Formula  Symmetry  System  Method  Remark  Electronic DOS in a window of about ±0.2 eV centered on the Fermi energy [states/eV per atom]
CuGe₂LaNi  I-4m2  (100) facet, thickness t = 8.3 Å  DFT-r2SCAN  doubtful  0.658